Calculated properties

SmH2Cl (R-3m) / r2SCAN (remark: 4f levels left out) / calculated direct band gap 2.03 eV
Li5Al3Si2As2 (#119) / HSE06 / net magnetization 0.0 Bohr magnetons per atom
Bi4Re2O13 (#4) / r2SCAN / optical dielectric constant 4.41
Li2BeSi (#166) / r2SCAN / V/N 14 Å³ per atom
BeSnF6 (#14) / r²SCAN+rVV10 / calculated direct band gap 5.62 eV
Ga4(NH3)(NH2)Cl9 (P1) / r²SCAN+D4 / V/N 20 Å³ per atom
RuOsSi2 (#225) / r2SCAN / formation energy per atom -0.5 eV/atom
CdGeSiO5 (#4) / r2SCAN / electron effective mass m* 0.48 m0
LiLa4CuO8 (#65) / HSE06 / calculated band-gap energy 2.7 eV
Ca2BeTiO5 (#74) / r2SCAN / density 3.68 g/cm^3 / atomization energy per atom 6.22 eV/atom
TlGe2I5 (I4/mcm) / r²SCAN+rVV10 / formation energy per atom -0.4 eV/atom
NaAl2Ge2 (#164) / r2SCAN / V/N 22 Å³ per atom